First-principles data

O4Y2 (C2/m, No. 12), (11-1) slab by r²SCAN => adsorption energy of H by the try's functional -1.28 eV
ilmenite-type GeO3Zn (R-3, No. 148), (0001) slab, slab: large by r²SCAN => adsorption energy of H by the try's functional 1.31 eV
HgMg3Se4 (P-43m, No. 215), (100) slab by r2SCAN+rVV10 => adsorption energy of H by the try's functional 0.61 eV